Simulation summary

Compound; Case; Theory; Remark; net Bader charge of the arsenic atom under attack [e]; Bader charge of the leaving arsenic [e]; net atomic charge of the molecule's Cl from Bader analysis [e]; Bader charge on the transferred H atom [e]
vitreous As2Se3; reaction As-As + HCl → As-Cl + H-As of one molecule with one As-As bond, at one 2.53 Å bond picked for a low product, with the attacked As bonded to 2 Se and 1 As, and the leaving As to 1 Se and 2 As at angles of 85° and 95° to the bond, at the transition state; r²SCAN+rVV10; a learned potential made the glass; 0.62; 0.20; -0.55; 0.10